## the gas-phase addition OsO4 + SiH4 → OsO2(SiH3O)(OH)
transition-state theory with Eckart tunneling on ωB97M-V//ωB97X-D3(BJ) results
remark: not checked against measurements; may be far slower at low pressure
log10 of the ratio of reaction rate to collision rate at 100 °C in the high-pressure limit: -13.5
log10 of the ratio of reaction rate to collision rate at 200 °C in the high-pressure limit: -11.3
log10 of the ratio of reaction rate to collision rate at 300 °C in the high-pressure limit: -9.9
log10 of the ratio of reaction rate to collision rate at 400 °C in the high-pressure limit: -8.8

## bare molybdenum(110), reaction MoCl5 → MoCl4* + Cl* at a full inhibitor layer of benzotriazole (bound by benzotriazole → C6H5N3*; 2.0 per nm²), A = 1.54 nm², P = 10 Pa
transition-state theory on r²SCAN+rVV10 results
remark: not checked against measurements; an upper limit; the inhibitors move aside, over an unknown barrier; with estimated vibrations
log10 of the reaction probability at 400 °C: 0.0

## TiN(100) (clean surface), reaction C2H5O* + H2O → EtOH + OH* at a full inhibitor layer of ethanol (bound by EtOH → C2H5O* + ½ H2; 6.7 per nm²), A = 1.78 nm², P = 10 Pa
transition-state theory on r²SCAN+rVV10 results
remark: this method missed its lab check on layers' densities and losses; the reference surface relaxed to a lower form
log10 of the reaction probability at 250 °C: -3.6

## the gas-phase insertion SiHCl3 + SiCl2 → SiHCl2SiCl3
transition-state theory with Eckart tunneling on ωB97M-V//ωB97X-D3(BJ) results
remark: this method missed its lab check on rates; may be far slower at low pressure
log10 of the ratio of reaction rate to collision rate at 100 °C in the high-pressure limit: -13.2
log10 of the ratio of reaction rate to collision rate at 200 °C in the high-pressure limit: -11.6
log10 of the ratio of reaction rate to collision rate at 300 °C in the high-pressure limit: -10.5
log10 of the ratio of reaction rate to collision rate at 400 °C in the high-pressure limit: -9.8

## the gas-phase oxidative addition RhCl(PF3) + CH3CH2I → Rh(C2H5)ClI(PF3)
transition-state theory with Eckart tunneling on ωB97M-V//ωB97X-D3(BJ) results
remark: this method missed its lab check on rates; needs a change of spin, so may be far slower; overstated, as the saddle lies below the reactants; may be far slower at low pressure; backside and radical paths weren't searched
common logarithm of the limiting high-pressure reaction probability per collision via the singlet route at 100 °C: -2.0
common logarithm of the limiting high-pressure reaction probability per collision via the singlet route at 200 °C: -2.9
common logarithm of the limiting high-pressure reaction probability per collision via the singlet route at 300 °C: -3.5
common logarithm of the limiting high-pressure reaction probability per collision via the singlet route at 400 °C: -3.9

## gas-phase silylation Rh(EtCp)(chd) + SiH4 → Rh(SiH3)(chd) + EtCpH, EtCpH: 1-ethylcyclopentadiene, chd: 1,3-cyclohexadiene
transition-state theory with Eckart tunneling on ωB97M-V//ωB97X-D3(BJ) results
remark: not checked against measurements; part of the path wasn't followed, so the barrier may be higher
log10 of the ratio of reaction rate to collision rate at 100 °C in the high-pressure limit: -24.0
log10 of the ratio of reaction rate to collision rate at 200 °C in the high-pressure limit: -18.7
log10 of the ratio of reaction rate to collision rate at 300 °C in the high-pressure limit: -15.9
log10 of the ratio of reaction rate to collision rate at 400 °C in the high-pressure limit: -14.1

## the gas-phase ligand exchange Ir(acac)(CO)2 + BH3 → IrH(CO)2 + BH2OC(CH3)(CHC(CH3)(O)), acac: acetylacetonate
transition-state theory with Eckart tunneling on ωB97M-V//ωB97X-D3(BJ) results
remark: not checked against measurements; overstated, as the saddle lies below the reactants
log10 of the ratio of reaction rate to collision rate at 100 °C in the high-pressure limit: -1.5
log10 of the ratio of reaction rate to collision rate at 200 °C in the high-pressure limit: -2.1
log10 of the ratio of reaction rate to collision rate at 300 °C in the high-pressure limit: -2.5
log10 of the ratio of reaction rate to collision rate at 400 °C in the high-pressure limit: -2.7

## oxidative addition reaction [Rh(acac)] + CH4 → [RhH(acac)(CH3)] in the gas phase, acac: acetylacetonate
transition-state theory with Eckart tunneling on ωB97M-V//ωB97X-D3(BJ) results
remark: this method missed its lab check on rates; a ground state's spin is unsure; needs a change of spin, so may be far slower; overstated, as the saddle lies below the reactants; may be far slower at low pressure
common logarithm of the limiting high-pressure reaction probability per collision via the singlet route at 100 °C: -3.3
common logarithm of the limiting high-pressure reaction probability per collision via the singlet route at 200 °C: -3.5
common logarithm of the limiting high-pressure reaction probability per collision via the singlet route at 300 °C: -3.6
common logarithm of the limiting high-pressure reaction probability per collision via the singlet route at 400 °C: -3.7

## reaction TaF5(g) + SiH3N(CH3)2(g) → Ta(N(CH3)2)F4(g) + SiH3F(g) (ligand exchange)
transition-state theory with Eckart tunneling on ωB97M-V//ωB97X-D3(BJ) results
remark: not checked against measurements; overstated, as the saddle lies below the reactants
log10 of the ratio of reaction rate to collision rate at 100 °C in the high-pressure limit: -2.6
log10 of the ratio of reaction rate to collision rate at 200 °C in the high-pressure limit: -3.3
log10 of the ratio of reaction rate to collision rate at 300 °C in the high-pressure limit: -3.8
log10 of the ratio of reaction rate to collision rate at 400 °C in the high-pressure limit: -4.1

## homogeneous gas-phase silylation step TaCl5 + Si2Cl6 → Ta(SiCl3)Cl4 + SiCl4
transition-state theory with Eckart tunneling on ωB97M-V//ωB97X-D3(BJ) results
remark: not checked against measurements; a far lower saddle may exist
log10 of the ratio of reaction rate to collision rate at 100 °C in the high-pressure limit: -30.5
log10 of the ratio of reaction rate to collision rate at 200 °C in the high-pressure limit: -25.3
log10 of the ratio of reaction rate to collision rate at 300 °C in the high-pressure limit: -22.0
log10 of the ratio of reaction rate to collision rate at 400 °C in the high-pressure limit: -19.6

## amorphous TiO2 with 4.1 OH per nm², reaction OH* + BuPO3H2 → O2P(OH)Bu* + H2O (BuPO3H2 = butylphosphonic acid), 1.46 nm² cell, gas at 10 Pa
transition-state theory on r²SCAN+rVV10 results
remark: this method missed its lab check on sticking probabilities; an upper limit; no saddle was found; one patch of a glass that a learned potential made; the path is probably at a poor site; with estimated vibrations
log10 of the reaction probability at 250 °C: 0.0

## gas-phase ligand-exchange reaction SiBr4 + AlH(CH3)2 → SiHBr3 + Al(CH3)2Br
transition-state theory with Eckart tunneling on ωB97M-V//ωB97X-D3(BJ) results
remark: not checked against measurements; overstated, as the saddle lies below the reactants
log10 of the ratio of reaction rate to collision rate at 100 °C in the high-pressure limit: -5.4
log10 of the ratio of reaction rate to collision rate at 200 °C in the high-pressure limit: -5.4
log10 of the ratio of reaction rate to collision rate at 300 °C in the high-pressure limit: -5.5
log10 of the ratio of reaction rate to collision rate at 400 °C in the high-pressure limit: -5.5

## gas-phase oxidative addition of NH3 to RuCl2(CO)2 to form RuH(NH2)Cl2(CO)2
transition-state theory with Eckart tunneling on ωB97M-V//ωB97X-D3(BJ) results
remark: this method missed its lab check on rates; may be far slower at low pressure; the pair may be trapped as a complex
log10 of the ratio of reaction rate to collision rate at 100 °C in the high-pressure limit: -16.0
log10 of the ratio of reaction rate to collision rate at 200 °C in the high-pressure limit: -13.6
log10 of the ratio of reaction rate to collision rate at 300 °C in the high-pressure limit: -12.0
log10 of the ratio of reaction rate to collision rate at 400 °C in the high-pressure limit: -10.8

## gas-phase reaction RuCp2 + SiH(OSiH3)3 → RuHCp + Si(OSiH3)3(cyclo[CHCHCHCHCH]), second reactant: a molecular model of a hydride; surface modeled: silica
transition-state theory with Eckart tunneling on ωB97M-V//ωB97X-D3(BJ) results
remark: not checked against measurements; in ωB97M-V at 300 °C it's limited by the products' separation, so only an upper bound
log10 of the ratio of reaction rate to collision rate at 100 °C in the high-pressure limit: -43.6
log10 of the ratio of reaction rate to collision rate at 200 °C in the high-pressure limit: -33.9
log10 of the ratio of reaction rate to collision rate at 300 °C in the high-pressure limit: -27.6
log10 of the ratio of reaction rate to collision rate at 400 °C in the high-pressure limit: -23.2

## the gas-phase reaction Hf(CH3O)(MeCp)2(CH3) + C6H5OH → Hf(OC6H5)(CH3O)(MeCp)(CH3) + MeCpH, second reactant: a molecular model of a phenolic hydroxyl; surface modeled: an oxidised carbon mask, or a resist; MeCpH: 1-methylcyclopentadiene
transition-state theory with Eckart tunneling on ωB97M-V//ωB97X-D3(BJ) results
remark: not checked against measurements; part of the path wasn't followed, so the barrier may be higher
log10 of the ratio of reaction rate to collision rate at 100 °C in the high-pressure limit: -13.7
log10 of the ratio of reaction rate to collision rate at 200 °C in the high-pressure limit: -12.4
log10 of the ratio of reaction rate to collision rate at 300 °C in the high-pressure limit: -11.5
log10 of the ratio of reaction rate to collision rate at 400 °C in the high-pressure limit: -10.8

## gas-phase reaction Si(CH3)2(N(CH3)2)2 + Si(NH2)4 → Si(CH3)2(NH2)(N(CH3)2) + Si(NH2)3(N(CH3)2), second reactant: a molecular model of an amino group; surface modeled: silicon nitride
transition-state theory with Eckart tunneling on ωB97M-V//ωB97X-D3(BJ) results
remark: not checked against measurements; one step's saddle wasn't found in DFT
log10 of the ratio of reaction rate to collision rate at 100 °C in the high-pressure limit: -23.2
log10 of the ratio of reaction rate to collision rate at 200 °C in the high-pressure limit: -19.9
log10 of the ratio of reaction rate to collision rate at 300 °C in the high-pressure limit: -17.7
log10 of the ratio of reaction rate to collision rate at 400 °C in the high-pressure limit: -16.1

## gas-phase ligand-exchange reaction MoF6 + SiH2I2 → MoF5I + SiH2FI
transition-state theory with Eckart tunneling on ωB97M-V//ωB97X-D3(BJ) results
remark: not checked against measurements
log10 of the ratio of reaction rate to collision rate at 100 °C in the high-pressure limit: -19.2
log10 of the ratio of reaction rate to collision rate at 200 °C in the high-pressure limit: -16.3
log10 of the ratio of reaction rate to collision rate at 300 °C in the high-pressure limit: -14.4
log10 of the ratio of reaction rate to collision rate at 400 °C in the high-pressure limit: -13.0

## amorphous Si2N2O with 1.7 NH2, 3.4 OH and 3.4 NH per nm², reaction O-H* + SiHCl3 → O-SiHCl2* + HCl, 1.18 nm² cell, gas at 10 Pa
transition-state theory on optB88-vdW//r²SCAN+rVV10 results
remark: r2SCAN+rVV10 missed its lab check on sticking probabilities; its edge-sharing tetrahedra may be unusually reactive; one patch of a glass that a learned potential made; the slab has a lower form
log10 of the reaction probability at 250 °C: -3.1

## gas-phase reaction Al(CH3CH(CH3)O)(CH3)2 + Si(OH)2(OSiH3)2 → Al(OSi(OH)(OSiH3)2)(CH3CH(CH3)O)(CH3) + CH4, second reactant: a molecular model of a geminal silanol; surface modeled: silica
transition-state theory with Eckart tunneling on ωB97M-V//ωB97X-D3(BJ) results
remark: not checked against measurements; overstated, as the saddle lies below the reactants
log10 of the ratio of reaction rate to collision rate at 100 °C in the high-pressure limit: -3.5
log10 of the ratio of reaction rate to collision rate at 200 °C in the high-pressure limit: -4.7
log10 of the ratio of reaction rate to collision rate at 300 °C in the high-pressure limit: -5.4
log10 of the ratio of reaction rate to collision rate at 400 °C in the high-pressure limit: -5.9

## amorphous HfO2 with 6.7 OH per nm², reaction [C5H7O2]* + Hf(OtBu)4 → OtBu* + [C5H7O2]Hf(OtBu)3* (Hf(OtBu)4 = tetrakis(tert-butoxo)hafnium) at a full inhibitor layer of acetylacetone (enol) (bound by Hacac + OH* → C5H7O2* + H2O; 3.3 per nm²), 1.19 nm² cell, gas at 10 Pa
transition-state theory on HSE06-D3(BJ)//r²SCAN+rVV10 results
remark: not checked against measurements; a higher saddle may lie on the way; an unconfirmed saddle; one patch of a glass that a learned potential made; with estimated vibrations
log10 of the reaction probability at 250 °C: -37.6

## gas-phase reaction MoO2Br2 + Si(CH3)(OSiH3)3 → MoO2(CH3)Br + SiBr(OSiH3)3, second reactant: a molecular model of a methyl; surface modeled: a low-k organosilicate
transition-state theory with Eckart tunneling on ωB97M-V//ωB97X-D3(BJ) (ωB97X-V for some structures) results
remark: not checked against measurements; another of the model's groups binds in the highest saddle, which may lie too low
log10 of the ratio of reaction rate to collision rate at 100 °C in the high-pressure limit: -31.4
log10 of the ratio of reaction rate to collision rate at 200 °C in the high-pressure limit: -26.3
log10 of the ratio of reaction rate to collision rate at 300 °C in the high-pressure limit: -23.0
log10 of the ratio of reaction rate to collision rate at 400 °C in the high-pressure limit: -20.6

## the gas-phase abstraction Mo((CH3)3CN)2(N(CH3)2)2 + H → Mo(CH3C(CH2)(CH3)N)((CH3)3CN)(N(CH3)2)2 + H2
transition-state theory with Eckart tunneling on ωB97M-V//ωB97X-D3(BJ) results
remark: not checked against measurements
log10 of the ratio of reaction rate to collision rate at 100 °C in the high-pressure limit: -7.4
log10 of the ratio of reaction rate to collision rate at 200 °C in the high-pressure limit: -6.3
log10 of the ratio of reaction rate to collision rate at 300 °C in the high-pressure limit: -5.6
log10 of the ratio of reaction rate to collision rate at 400 °C in the high-pressure limit: -5.0

## gas-phase conversion of MoO2Br2 to MoO2(NH2NH)Br via protonolysis by N2H4 with release of HBr
transition-state theory with Eckart tunneling on ωB97M-V//ωB97X-D3(BJ) results
remark: this method missed its lab check on rates
log10 of the ratio of reaction rate to collision rate at 100 °C in the high-pressure limit: -7.0
log10 of the ratio of reaction rate to collision rate at 200 °C in the high-pressure limit: -6.8
log10 of the ratio of reaction rate to collision rate at 300 °C in the high-pressure limit: -6.7
log10 of the ratio of reaction rate to collision rate at 400 °C in the high-pressure limit: -6.6

## bare tungsten(110), reaction Mo(MeCp)(CO)2(NO) → O* + C8H7MoNO2* (Mo(MeCp)(CO)2(NO) = dicarbonyl(methylcyclopentadienyl)(nitrosyl)molybdenum), A = 1.13 nm², P = 10 Pa
transition-state theory on optB88-vdW//r²SCAN+rVV10 results
remark: r2SCAN+rVV10 missed its lab check on sticking probabilities; an upper limit; no saddle was found
log10 of the reaction probability at 250 °C: 0.0